Simulation summary

| compound | space group | method | D(E) averaged from about 0.2 eV below to about 0.2 eV above EF [states/eV per atom] |
|---|---|---|---|
| HfSbTe4 | No. 12 | optB86b-vdW | 0.456 |